DFT results

When BaTl2Se2O8 in R-3m is calculated with SevenNet-0 (machine-learned potential), the bulk modulus is 12 GPa.
We ran PET-OMat-S (machine-learned potential) on Zr3Ti3Sn2Ga in P-62m and found that its bulk modulus is 108 GPa.
When VFeCoSi in P4_222 is calculated with PET-OMat-S (machine-learned potential), the bulk modulus is 209 GPa.
We ran MACE-MPA-0 (machine-learned potential) on La3Se2S in Immm and found that its bulk modulus is 71 GPa.
When Ta2MoGe2Si4 in C222 is calculated with PET-OMat-S (machine-learned potential), the bulk modulus is 177 GPa.
When AgSbSe in Pnma is calculated with PET-OMat-S (machine-learned potential), the bulk modulus is 36 GPa.
We ran DFT (PBEsol) on WRu8 in I4/mmm and found that its bulk modulus is 339 GPa.
We ran PET-OMat-S (machine-learned potential) on Ru4Cu3Ag2 in Imm2 and found that its bulk modulus is 154 GPa.
We ran PET-OMat-S (machine-learned potential) on MgMn3SSe3 in P3m1 (keeping the MgZn3SSe3 lattice) and found that its bulk modulus is 59 GPa.
When Ba2ZnAsSb in Cmc2_1 is calculated with PET-OMAD-S (machine-learned potential), the bulk modulus is 31 GPa.
We ran MACE-MPA-0 (machine-learned potential) on BaYMn2O6 in P4/mmm and found that its bulk modulus is 157 GPa.
We ran DFT (PBEsol) on AlFeNi2C in P4/mmm and found that its bulk modulus is 217 GPa.
When Sc5Ga4 in C2/m is calculated with DFT (PBEsol), the bulk modulus is 78 GPa.
When C20H8Br2Mn2O8S2 in P-1 is calculated with r2SCAN+rVV10, the bulk modulus is 13 GPa.
When SrBiFeSnO6 in R3 is calculated with DFT (r2SCAN) (remark: not the ground state), the bulk modulus is 142 GPa.
When Ti2Co8NiGa in P3m1 is calculated with MACE-MPA-0 (machine-learned potential), the bulk modulus is 184 GPa.
When CsAgCdS2 in I-4m2 is calculated with SevenNet-0 (machine-learned potential), the bulk modulus is 21 GPa.
We ran DFT (PBEsol) on Hf2Zr4CoSn2 in Amm2 and found that its bulk modulus is 122 GPa.
When Rb2CaSe2O8 in R-3m (on the lattice of Rb2PbSe2O8) is calculated with SevenNet-l3i5 (machine-learned potential), the bulk modulus is 24 GPa.
We ran hybrid DFT (HSE06) on NbCu2 in P6/mmm and found that its bulk modulus is 171 GPa.
When Hf2FeSi in Amm2 is calculated with MACE-MPA-0 (machine-learned potential), the bulk modulus is 141 GPa.
We ran MACE-MPA-0 (machine-learned potential) on Co8Ag in I4/mmm and found that its bulk modulus is 169 GPa.
When Cd4S2SeTe in P-4m2 is calculated with DFT (PBEsol), the bulk modulus is 54 GPa.
When Ni2CuAl in P2/m is calculated with MACE-MPA-0 (machine-learned potential), the bulk modulus is 155 GPa.